First-principles data

RbHg2GaTe4 (I222) was studied in r2SCAN meta-GGA, where its average electron effective mass equals 0.23 m₀.
Within DFT-LDA, Li2CN2 (I4/mmm) (-0.5% biaxial strain parallel to (001)) is found to have a hole effective mass (harmonic mean over directions) of 1.033 m₀, a strain energy per atom of 0.301 meV atom⁻¹ and a mean in-plane normal stress in the tension-positive convention of -0.381 GPa.
Within HISS, KBiF6 (R-3) is found to have a calculated bandgap of 6.75 eV.
Within r2SCAN meta-GGA, Nb4V2Mo3 (P-3m1) (-1% biaxial strain parallel to (0001)) is found to have an a of 4.482 Å, a cell parameter along the c axis of 8.290 Å, a density ρ of 8.766 g cm⁻³, an average nearest-neighbor distance ⟨d_NN⟩ of 2.706 Å, a shortest Nb–neighbor distance in the first coordination shell of 2.717 Å and a longest center-to-vertex distance in the Nb coordination polyhedron of 2.829 Å.
Within TM, TaMo2N3 (R32) is found to have a ΔH_f of -0.69 eV/atom.
PtCoGa (C2/m) was studied in DFT-LDA, where its net magnetic moment μ equals 0.33 μB per atom.
Within HSE06 hybrid DFT, CrRuPd6 (P4/mmm) (remark: doubtful) is found to have a ΔH_f of -0.11 eV/atom.
K4In4Po3Te (Cm) was studied in r2SCAN meta-GGA, where its ΔH_f equals -0.75 eV/atom.
Within PBEsol+SOC, FeNi9Zn2 (P4/mmm) is found to have a N(E) within ~0.4 eV of E_F of 1.086 states/eV per atom, a maximum local spin moment of 2.695 μB and a maximum on-site orbital magnetic moment (absolute value) of 0.052 μB.
Within HSE06+D3(BJ), C17H10N5O8Te4 (P-1) is found to have a calculated lowest direct band-gap energy E_dir of 1.077 eV and a hole effective mass (harmonic mean over directions) of 0.974 m₀.
Ir4Al5Ge (Cmmm) was studied in r2SCAN meta-GGA, where its density ρ equals 11.50 g cm⁻³, its average nearest-neighbor distance ⟨d_NN⟩ equals 2.597 Å, its a equals 4.537 Å, its lattice parameter b equals 13.69 Å, its cell parameter along the c axis equals 4.540 Å and its average Ir-site bond length (14 nearest neighbors) equals 2.828 Å.
Within HSE06 hybrid DFT, La2YMn4Sn4 (Immm) (under 6 GPa) (remark: not the ground state) is found to have a calculated bandgap of 0.00 eV.
C3H5NTe2 (P-1) was studied in GW (G0W0@HSE06), where its calculated lowest direct band-gap energy E_dir equals 4.078 eV.
Within GFN1-xTB (tight binding), Ge6SiC (P3m1) is found to have a volume per atom of 21.2 Å^3/atom.
Within PET-OMat-S (machine-learned potential), Rb2Au6SnPb (R3m) is found to have a ΔH_f of -0.20 eV/atom.
Within HSE06+BSE, BeO (P42/mnm) (-2% [100] uniaxial strain) is found to have a binding energy E_bind of the lowest momentum-direct exciton of 0.692 eV, a spectral position of the lowest-energy bright exciton of 8.574 eV and a BSE refractive index at 589 nm of 1.753. In experiments on unstrained BeO (hexagonal, P63mc), the refractive index is 1.719 (293 K). In experiments on unstrained BeO (wurtzite, P63mc), the exciton binding energy is 175 meV, or 0.175 eV.
Within HSE06 hybrid DFT, LaScSb (I4/mmm) is found to have a calculated bandgap of 0.00 eV.
Fe2Co (Cmcm) was studied in DFT-LDA, where its volume per atom equals 10.5 Å^3/atom.
Within TASK, MnTiF6 (Fm-3m) (-1.5% biaxial strain in the (111) plane) is found to have a net magnetic moment μ of 0.62 μB per atom.
Zr2TaGe6 (C222) was studied in DFT (PBEsol), where its N(E) within ~0.2 eV of E_F equals 0.304 states/eV per atom.
Within SCAN, Li2SrGeSe4 (I-42m) is found to have a hole effective mass (harmonic mean over directions) of 0.649 m₀.
Cs2IrF6 (P-3m1) was studied in HSE06 hybrid DFT, where its ΔH_f equals -2.34 eV/atom.
Within MACE-MPA-0 (machine-learned potential), Zr3PtNiAgAl3 (P-6) is found to have an elastic stiffness coefficient c44 of 67.96 GPa, a ν (Hill average) of 0.349, a longitudinal sound velocity v_l (polycrystalline) of 4.952 km/s, a shear sound speed (polycrystalline) of 2.384 km/s and a Debye temperature derived from elastic moduli of 306.6 K.
Within r2SCAN meta-GGA, Ag8Fe (I4/mmm) (remark: not the ground state) is found to have a net magnetic moment μ of 0.34 μB per atom.